Simulation summary

We ran r²SCAN-D4//ωB97X-D3(BJ) on the gas-phase dissociation MoO2Cl(OtBu) → MoOCl(OtBu) + O (remark: not checked against measurements) and found that its bond cleavage energy at 0 K is 6.67 eV. We ran DD-RSH-CAM on Sb on Se's site in As2Se3 [C2/m] (on the 4i site with 3 As neighbours at a mean 2.58 Å) (remark: may be too deep; this method missed its lab check) and found that its E(1−/1+) - E_VBM is 0.35 eV and its E_CBM - E(1−/1+) is 0.59 eV.